Pt1 Se1 Te1 in C2/m, In on the Pt site (next to 6 Se), 12.5% In doping by revTPSS → D(E) averaged from about 0.4 eV below to about 0.4 eV above EF 0.280 states/eV per atom